First-principles data

crystal & space group & theory & result \\
\hline
Eu$_2$Pt$_3$Si$_5$ & Ibam & DFT (r2SCAN) & C$_{abs}$/V of a small sphere in water (400–700 nm) 17 μm²/μm³; C$_{abs}$/V of a small sphere in water (700–1350 nm) 6.3 μm²/μm³ \\
C14H8AgN3O3 & P-1, no. 2 & r²SCAN+rVV10 & number of electrons in occupied 4d states per Ag atom 9.8; occupied Ag 4d band center relative to the valence band maximum -1.77 eV; number of electrons in occupied 2p states per C atom 2.7; occupied C 2p band center relative to the valence band maximum -5.27 eV; number of electrons in occupied 2p states per O atom 4.5; occupied O 2p band center relative to the valence band maximum -3.58 eV \\